First-principles data

Formula, Space group, Case, Theory, Result
Ti4MoB2HTe, I4/mcm, face: (0 0 1), "a learned potential, on slabs that it relaxed and DFT didn't", "mean surface energy of the equilibrium shape, from slabs that a learned potential relaxed and DFT didn't 2.13 J/m²; share of the equilibrium shape on its main form of face, from slabs that a learned potential relaxed and DFT didn't 31 %; flatness of the equilibrium shape, from slabs that a learned potential relaxed and DFT didn't 1.55; elongation of the equilibrium shape, from slabs that a learned potential relaxed and DFT didn't 1; sphericity of the equilibrium shape, from slabs that a learned potential relaxed and DFT didn't 0.93; share of the equilibrium shape on {001}, from slabs that a learned potential relaxed and DFT didn't 31 %"
V3W, Fm-3m, face: (1 0 0), "a learned potential, on slabs that it relaxed and DFT didn't", "mean surface energy of the equilibrium shape, from slabs that a learned potential relaxed and DFT didn't 3.26 J/m²; share of the equilibrium shape on its main form of face, from slabs that a learned potential relaxed and DFT didn't 46 %; flatness of the equilibrium shape, from slabs that a learned potential relaxed and DFT didn't 1; elongation of the equilibrium shape, from slabs that a learned potential relaxed and DFT didn't 1; sphericity of the equilibrium shape, from slabs that a learned potential relaxed and DFT didn't 0.98; share of the equilibrium shape on {100}, from slabs that a learned potential relaxed and DFT didn't 4 %"
CsLa2Ni4As4O2, I4/mmm, -, "a learned potential, on slabs that it relaxed and DFT didn't", "mean surface energy of the equilibrium shape, from slabs that a learned potential relaxed and DFT didn't 0.70 J/m²; share of the equilibrium shape on its main form of face, from slabs that a learned potential relaxed and DFT didn't 36 %; flatness of the equilibrium shape, from slabs that a learned potential relaxed and DFT didn't 2.16; elongation of the equilibrium shape, from slabs that a learned potential relaxed and DFT didn't 1; sphericity of the equilibrium shape, from slabs that a learned potential relaxed and DFT didn't 0.84"
TiO2-II, Pbcn, -, "a learned potential, on slabs that it relaxed and DFT didn't", "mean surface energy of the equilibrium shape, from slabs that a learned potential relaxed and DFT didn't 1.32 J/m²; share of the equilibrium shape on its main form of face, from slabs that a learned potential relaxed and DFT didn't 50 %; flatness of the equilibrium shape, from slabs that a learned potential relaxed and DFT didn't 1.07; elongation of the equilibrium shape, from slabs that a learned potential relaxed and DFT didn't 1.07; sphericity of the equilibrium shape, from slabs that a learned potential relaxed and DFT didn't 0.95"
InNb3O6, P-62m, -, "a learned potential, on slabs that it relaxed and DFT didn't", "mean surface energy of the equilibrium shape, from slabs that a learned potential relaxed and DFT didn't 0.42 J/m²; share of the equilibrium shape on its main form of face, from slabs that a learned potential relaxed and DFT didn't 54 %; flatness of the equilibrium shape, from slabs that a learned potential relaxed and DFT didn't 3.73; elongation of the equilibrium shape, from slabs that a learned potential relaxed and DFT didn't 1; sphericity of the equilibrium shape, from slabs that a learned potential relaxed and DFT didn't 0.71"
bismuth scandium sulfide (Bi3ScS6), Ia-3, -, "a learned potential, on slabs that it relaxed and DFT didn't", "mean surface energy of the equilibrium shape, from slabs that a learned potential relaxed and DFT didn't 0.38 J/m²; share of the equilibrium shape on its main form of face, from slabs that a learned potential relaxed and DFT didn't 69 %; flatness of the equilibrium shape, from slabs that a learned potential relaxed and DFT didn't 1; elongation of the equilibrium shape, from slabs that a learned potential relaxed and DFT didn't 1; sphericity of the equilibrium shape, from slabs that a learned potential relaxed and DFT didn't 0.91"
LiHgSn2P2, P-3m1, face: (0 0 1), "a learned potential, on slabs that it relaxed and DFT didn't", "mean surface energy of the equilibrium shape, from slabs that a learned potential relaxed and DFT didn't 0.67 J/m²; share of the equilibrium shape on its main form of face, from slabs that a learned potential relaxed and DFT didn't 33 %; flatness of the equilibrium shape, from slabs that a learned potential relaxed and DFT didn't 1.28; elongation of the equilibrium shape, from slabs that a learned potential relaxed and DFT didn't 1; sphericity of the equilibrium shape, from slabs that a learned potential relaxed and DFT didn't 0.95; share of the equilibrium shape on {001}, from slabs that a learned potential relaxed and DFT didn't 16 %"
lutetium cobalt iodide (Lu2Co2I), P6_3/mmc, face: (0 0 1), "a learned potential, on slabs that it relaxed and DFT didn't", "mean surface energy of the equilibrium shape, from slabs that a learned potential relaxed and DFT didn't 0.79 J/m²; share of the equilibrium shape on its main form of face, from slabs that a learned potential relaxed and DFT didn't 57 %; flatness of the equilibrium shape, from slabs that a learned potential relaxed and DFT didn't 2.89; elongation of the equilibrium shape, from slabs that a learned potential relaxed and DFT didn't 1; sphericity of the equilibrium shape, from slabs that a learned potential relaxed and DFT didn't 0.78; share of the equilibrium shape on {001}, from slabs that a learned potential relaxed and DFT didn't 57 %"
La3Al5O12, Ia-3d, -, "a learned potential, on slabs that it relaxed and DFT didn't", "mean surface energy of the equilibrium shape, from slabs that a learned potential relaxed and DFT didn't 1.52 J/m²; share of the equilibrium shape on its main form of face, from slabs that a learned potential relaxed and DFT didn't 81 %; flatness of the equilibrium shape, from slabs that a learned potential relaxed and DFT didn't 1; elongation of the equilibrium shape, from slabs that a learned potential relaxed and DFT didn't 1; sphericity of the equilibrium shape, from slabs that a learned potential relaxed and DFT didn't 0.94"
barium bismuth oxide (BaBiO3), P-1, -, "a learned potential, on slabs that it relaxed and DFT didn't", "mean surface energy of the equilibrium shape, from slabs that a learned potential relaxed and DFT didn't 0.66 J/m²; share of the equilibrium shape on its main form of face, from slabs that a learned potential relaxed and DFT didn't 19 %; flatness of the equilibrium shape, from slabs that a learned potential relaxed and DFT didn't 1.07; elongation of the equilibrium shape, from slabs that a learned potential relaxed and DFT didn't 1.09; sphericity of the equilibrium shape, from slabs that a learned potential relaxed and DFT didn't 0.93"
cesium manganese selenide (Cs2MnSe2), P4_2/m, -, "a learned potential, on slabs that it relaxed and DFT didn't", "mean surface energy of the equilibrium shape, from slabs that a learned potential relaxed and DFT didn't 0.09 J/m²; share of the equilibrium shape on its main form of face, from slabs that a learned potential relaxed and DFT didn't 76 %; flatness of the equilibrium shape, from slabs that a learned potential relaxed and DFT didn't 1; elongation of the equilibrium shape, from slabs that a learned potential relaxed and DFT didn't 5.77; sphericity of the equilibrium shape, from slabs that a learned potential relaxed and DFT didn't 0.66"
hafnium indium boride (Hf3InB4), P-6m2, -, "a learned potential, on slabs that it relaxed and DFT didn't", "mean surface energy of the equilibrium shape, from slabs that a learned potential relaxed and DFT didn't 2.56 J/m²; share of the equilibrium shape on its main form of face, from slabs that a learned potential relaxed and DFT didn't 38 %; flatness of the equilibrium shape, from slabs that a learned potential relaxed and DFT didn't 1.33; elongation of the equilibrium shape, from slabs that a learned potential relaxed and DFT didn't 1; sphericity of the equilibrium shape, from slabs that a learned potential relaxed and DFT didn't 0.94"
cesium sodium oxide (CsNaO), P2_13, -, "a learned potential, on slabs that it relaxed and DFT didn't", "mean surface energy of the equilibrium shape, from slabs that a learned potential relaxed and DFT didn't 0.35 J/m²; share of the equilibrium shape on its main form of face, from slabs that a learned potential relaxed and DFT didn't 52 %; flatness of the equilibrium shape, from slabs that a learned potential relaxed and DFT didn't 1; elongation of the equilibrium shape, from slabs that a learned potential relaxed and DFT didn't 1; sphericity of the equilibrium shape, from slabs that a learned potential relaxed and DFT didn't 0.94"
cesium vanadium antimonide (CsV2Sb2), C2/m, -, "a learned potential, on slabs that it relaxed and DFT didn't", "mean surface energy of the equilibrium shape, from slabs that a learned potential relaxed and DFT didn't 0.17 J/m²; share of the equilibrium shape on its main form of face, from slabs that a learned potential relaxed and DFT didn't 81 %; flatness of the equilibrium shape, from slabs that a learned potential relaxed and DFT didn't 8.55; elongation of the equilibrium shape, from slabs that a learned potential relaxed and DFT didn't 1.06; sphericity of the equilibrium shape, from slabs that a learned potential relaxed and DFT didn't 0.47"
cesium zinc telluride (Cs2ZnTe2), Ibam, -, "a learned potential, on slabs that it relaxed and DFT didn't", "mean surface energy of the equilibrium shape, from slabs that a learned potential relaxed and DFT didn't 0.23 J/m²; share of the equilibrium shape on its main form of face, from slabs that a learned potential relaxed and DFT didn't 32 %; flatness of the equilibrium shape, from slabs that a learned potential relaxed and DFT didn't 1.21; elongation of the equilibrium shape, from slabs that a learned potential relaxed and DFT didn't 1.49; sphericity of the equilibrium shape, from slabs that a learned potential relaxed and DFT didn't 0.88"
barium ruthenium oxide (BaRuO4), P2_1/c, -, "a learned potential, on slabs that it relaxed and DFT didn't", "mean surface energy of the equilibrium shape, from slabs that a learned potential relaxed and DFT didn't 0.42 J/m²; share of the equilibrium shape on its main form of face, from slabs that a learned potential relaxed and DFT didn't 37 %; flatness of the equilibrium shape, from slabs that a learned potential relaxed and DFT didn't 1.01; elongation of the equilibrium shape, from slabs that a learned potential relaxed and DFT didn't 1.31; sphericity of the equilibrium shape, from slabs that a learned potential relaxed and DFT didn't 0.90"
Na5SrGeSb5(PO4)12, P2/m, face: (0 0 1), "a learned potential, on slabs that it relaxed and DFT didn't", "mean surface energy of the equilibrium shape, from slabs that a learned potential relaxed and DFT didn't 0.97 J/m²; share of the equilibrium shape on its main form of face, from slabs that a learned potential relaxed and DFT didn't 54 %; flatness of the equilibrium shape, from slabs that a learned potential relaxed and DFT didn't 1.35; elongation of the equilibrium shape, from slabs that a learned potential relaxed and DFT didn't 1.16; sphericity of the equilibrium shape, from slabs that a learned potential relaxed and DFT didn't 0.85; share of the equilibrium shape on {001}, from slabs that a learned potential relaxed and DFT didn't 0.00 %"
K2CdGeO4, I-42m, face: (0 0 1), "a learned potential, on slabs that it relaxed and DFT didn't", "mean surface energy of the equilibrium shape, from slabs that a learned potential relaxed and DFT didn't 0.57 J/m²; share of the equilibrium shape on its main form of face, from slabs that a learned potential relaxed and DFT didn't 39 %; flatness of the equilibrium shape, from slabs that a learned potential relaxed and DFT didn't 1; elongation of the equilibrium shape, from slabs that a learned potential relaxed and DFT didn't 1.58; sphericity of the equilibrium shape, from slabs that a learned potential relaxed and DFT didn't 0.91; share of the equilibrium shape on {001}, from slabs that a learned potential relaxed and DFT didn't 12 %"
RbSbTeSe, R3m, -, "a learned potential, on slabs that it relaxed and DFT didn't", "mean surface energy of the equilibrium shape, from slabs that a learned potential relaxed and DFT didn't 0.26 J/m²; share of the equilibrium shape on its main form of face, from slabs that a learned potential relaxed and DFT didn't 69 %; flatness of the equilibrium shape, from slabs that a learned potential relaxed and DFT didn't 1; elongation of the equilibrium shape, from slabs that a learned potential relaxed and DFT didn't 1.2; sphericity of the equilibrium shape, from slabs that a learned potential relaxed and DFT didn't 0.88"
pyrochlore Lu2Ge2O7, Fd-3m, -, "a learned potential, on slabs that it relaxed and DFT didn't", "mean surface energy of the equilibrium shape, from slabs that a learned potential relaxed and DFT didn't 1.91 J/m²; share of the equilibrium shape on its main form of face, from slabs that a learned potential relaxed and DFT didn't 88 %; flatness of the equilibrium shape, from slabs that a learned potential relaxed and DFT didn't 1; elongation of the equilibrium shape, from slabs that a learned potential relaxed and DFT didn't 1; sphericity of the equilibrium shape, from slabs that a learned potential relaxed and DFT didn't 0.94"
Li-Cu-Sn compound LiCu4Sn, F-43m, face: (1 0 0), "a learned potential, on slabs that it relaxed and DFT didn't", "mean surface energy of the equilibrium shape, from slabs that a learned potential relaxed and DFT didn't 1.39 J/m²; share of the equilibrium shape on its main form of face, from slabs that a learned potential relaxed and DFT didn't 25 %; flatness of the equilibrium shape, from slabs that a learned potential relaxed and DFT didn't 1; elongation of the equilibrium shape, from slabs that a learned potential relaxed and DFT didn't 1; sphericity of the equilibrium shape, from slabs that a learned potential relaxed and DFT didn't 0.98; share of the equilibrium shape on {100}, from slabs that a learned potential relaxed and DFT didn't 21 %"
KYHfTiO6, P21/c, -, "a learned potential, on slabs that it relaxed and DFT didn't", "mean surface energy of the equilibrium shape, from slabs that a learned potential relaxed and DFT didn't 0.54 J/m²; share of the equilibrium shape on its main form of face, from slabs that a learned potential relaxed and DFT didn't 72 %; flatness of the equilibrium shape, from slabs that a learned potential relaxed and DFT didn't 4.46; elongation of the equilibrium shape, from slabs that a learned potential relaxed and DFT didn't 1.15; sphericity of the equilibrium shape, from slabs that a learned potential relaxed and DFT didn't 0.62"
barium zinc sulfide (Ba2ZnS3), Pnma, -, "a learned potential, on slabs that it relaxed and DFT didn't", "mean surface energy of the equilibrium shape, from slabs that a learned potential relaxed and DFT didn't 0.60 J/m²; share of the equilibrium shape on its main form of face, from slabs that a learned potential relaxed and DFT didn't 46 %; flatness of the equilibrium shape, from slabs that a learned potential relaxed and DFT didn't 1.02; elongation of the equilibrium shape, from slabs that a learned potential relaxed and DFT didn't 1.34; sphericity of the equilibrium shape, from slabs that a learned potential relaxed and DFT didn't 0.89"
barium zinc oxide (BaZnO2), P3_121, -, "a learned potential, on slabs that it relaxed and DFT didn't", "mean surface energy of the equilibrium shape, from slabs that a learned potential relaxed and DFT didn't 1.05 J/m²; share of the equilibrium shape on its main form of face, from slabs that a learned potential relaxed and DFT didn't 20 %; flatness of the equilibrium shape, from slabs that a learned potential relaxed and DFT didn't 1.12; elongation of the equilibrium shape, from slabs that a learned potential relaxed and DFT didn't 1; sphericity of the equilibrium shape, from slabs that a learned potential relaxed and DFT didn't 0.97"